First-principles data

| Crystal | Functional | E_singlet − E_triplet [eV] |
|---|---|---|
| NV⁻ in 3C-SiC with back C at (−2, −2, 0)% strain | r2SCAN energies of spin-polarised determinants | 0.13 |
| negatively charged NV defect in diamond subjected to a strain ε = (+2%, +2%, −1%) | r2SCAN energies of spin-polarised determinants | 0.27 |